Simulation summary

In<sub>7</sub>AlSb<sub>8</sub> [F-43m] by r²SCAN+rVV10 => per-axis rms displacement of In atoms from equilibrium at 0 K 0.044 Å, per-axis rms displacement of Al atoms from equilibrium at 0 K 0.056 Å, per-axis rms displacement of Sb atoms from equilibrium at 0 K 0.041 Å
YFe<sub>3</sub> [P6<sub>3</sub>/mmc] by r2SCAN => per-axis rms displacement of Y atoms from equilibrium at 0 K 0.038 Å, per-axis rms displacement of Fe atoms from equilibrium at 0 K 0.044 Å
NaAgO [I4/mmm] by r2SCAN => per-axis rms displacement of Na atoms from equilibrium at 0 K 0.064 Å, per-axis rms displacement of Ag atoms from equilibrium at 0 K 0.045 Å, per-axis rms displacement of O atoms from equilibrium at 0 K 0.059 Å
HgBi<sub>2</sub> [P-3m1] by r²SCAN+rVV10 => per-axis rms displacement of Hg atoms from equilibrium at 0 K 0.045 Å, per-axis rms displacement of Bi atoms from equilibrium at 0 K 0.040 Å
Cu2MnGaSe4 [I-42m] by r2SCAN => per-axis rms displacement of Cu atoms from equilibrium at 0 K 0.052 Å, per-axis rms displacement of Mn atoms from equilibrium at 0 K 0.050 Å, per-axis rms displacement of Ga atoms from equilibrium at 0 K 0.045 Å, per-axis rms displacement of Se atoms from equilibrium at 0 K 0.044 Å
Al5O6(BO3) [Cmc21] by r2SCAN => per-axis rms displacement of Al atoms from equilibrium at 0 K 0.042 Å, per-axis rms displacement of B atoms from equilibrium at 0 K 0.050 Å, per-axis rms displacement of O atoms from equilibrium at 0 K 0.052 Å
Cs2Au2TiTe4 [C222] by r²SCAN+rVV10 => per-axis rms displacement of Cs atoms from equilibrium at 0 K 0.050 Å, per-axis rms displacement of Au atoms from equilibrium at 0 K 0.044 Å, per-axis rms displacement of Ti atoms from equilibrium at 0 K 0.045 Å, per-axis rms displacement of Te atoms from equilibrium at 0 K 0.042 Å
silver hexachlororhenate(IV) (Ag<sub>2</sub>ReCl<sub>6</sub>) [R-3] by r²SCAN+rVV10 => per-axis rms displacement of Ag atoms from equilibrium at 0 K 0.067 Å, per-axis rms displacement of Re atoms from equilibrium at 0 K 0.036 Å, per-axis rms displacement of Cl atoms from equilibrium at 0 K 0.061 Å